Task: estimate the r2SCAN result for ScIn3N4 (space group Pm-3m).
Answer: θ_D^el 559.7 K

Q: What does SevenNet-l3i5 (machine-learned potential) give for Hf3As2 (space group C2/m)?
A: The θ_D^el is 253.6 K.

Q: What does SevenNet-l3i5 (machine-learned potential) give for ScAlO3 (space group Imma)?
A: The θ_D^el is 691.2 K.

Q: What does MACE-MPA-0 (machine-learned potential) give for In2GaPAs2 (space group Imm2)?
A: The θ_D^el is 256.5 K.

Q: What does SevenNet-0 (machine-learned potential) give for MoTa2VO8 (space group Cm)?
A: The θ_D^el is 335.4 K.

Task: estimate the PET-MAD-S 1.6 (machine-learned potential) result for CaSnTe2 (space group P4/mmm).
Answer: θ_D^el 223.2 K

Q: What does PBE give for Al4CoRu3 (space group Im-3m)?
A: The θ_D^el is 529.8 K.